Computed values

compound & symmetry & system & theory & calculated band gap [eV] \\
\hline
Ni$_{2}$AuSn & Cmcm & -1.2% [100] uniaxial strain & PBEsol & 0.00 \\